{"formula": "cleavage of BH3* into BH2* and H* on the (111) face of rhodium predosed with 2.5 Me-amd per square nanometre", "case": "1.57 nm² cell, Me-amd: N,N'-dimethylacetamidinate", "xc": "harmonic transition-state theory on optB88-vdW//rev-vdW-DF2", "remark": "the same calculation in rev-vdW-DF2 missed its lab check on clean surfaces' barriers", "200 °C forward rate constant, log10(k/s⁻¹)": 12.5, "300 °C forward rate constant, log10(k/s⁻¹)": 12.7, "400 °C forward rate constant, log10(k/s⁻¹)": 12.9, "log10 of the reverse reaction rate per site in s⁻¹ at unit coverages and 300 °C": 10.8}